Computed values

DFT-PBEsol predicts that monoclinic O₁₁Sn₄Sr₄ [#6] has a formation energy from the elements of -2.22 eV per atom.

PET-MAD-S 1.6 (machine-learned potential) gives tetragonal La₄Se₃Sn [#139] a formation energy from the elements of -1.92 eV per atom.

PET-OMat-S (machine-learned potential) gives a freestanding sheet of trigonal Hf₂Se₆Ti [#162] (1 layer) (remark: doubtful: it includes the strain energy of another functional's geometry) a formation energy from the elements of -1.25 eV per atom.

BEEF-vdW predicts that hexagonal Ga₃Pd₂RhSc₃ [#189] (remark: doubtful: it includes the strain energy of another functional's geometry) has a formation energy from the elements of -0.82 eV per atom.

TM predicts that triclinic As₃O₂₄Sb₅Zn₁₂ [#1] (remark: doubtful: it includes the strain energy of another functional's geometry) has a formation energy from the elements of -1.39 eV per atom.

vdW-DF-C09 gives ScZr3Ru4 [R-3m] (remark: doubtful: it includes the strain energy of another functional's geometry) a formation energy from the elements of -0.68 eV per atom.

r2SCAN+D3(BJ) predicts that monoclinic ordered PtTe₀.₃₇₅Se₀.₆₂₅ [#8] has a formation energy from the elements of -0.34 eV per atom.

PET-OMat-S (machine-learned potential) predicts that tetragonal In₆LaNi₄ [#121] has a formation energy from the elements of -0.30 eV per atom.

LAK predicts that orthorhombic B₄LaLuRh₅ [#42] (remark: doubtful: it includes the strain energy of another functional's geometry) has a formation energy from the elements of -0.67 eV per atom.

DFT-PBEsol gives triclinic CuLiMgSSiTe₃ [#1] a formation energy from the elements of -0.53 eV per atom.

DFT-r2SCAN gives triclinic ordered MgTe₀.₂₅Se₀.₂₅S₂.₅ [#2] a formation energy from the elements of -0.62 eV per atom.

DFT-r2SCAN gives orthorhombic ordered In₀.₂Ga₀.₈P₀.₈Sb₀.₂ [#44] a formation energy from the elements of -0.38 eV per atom.